When the (100) facet of Ag$_2$CuSnTe$_4$ (I$\bar{4}$2m, #121) (6.1 Å thick film) is calculated with LDA (remark: doubtful: it includes the strain energy of another functional's geometry), the specific surface energy is 0.57 J/m2.